DFT results

Q: What does rev-vdW-DF2 give for the reaction Ru(dmbd)* + O* → Ru(CH3C(CH2)C(CH2)CH2)* + OH* on Ru(10-15) (dmbd: 2,3-dimethylbutadiene)?
A: The C-H bond length in the transition state (breaking bond) is 1.50 angstrom, the H-O bond length in the transition state (forming bond) is 1.29 angstrom, the magnitude of the imaginary frequency at the transition state in the rigid-slab approximation is 1425 cm^-1, the net adsorbate charge at the transition state from Bader analysis is -0.95 e and the change in forward activation energy on including zero-point energy is -0.16 eV.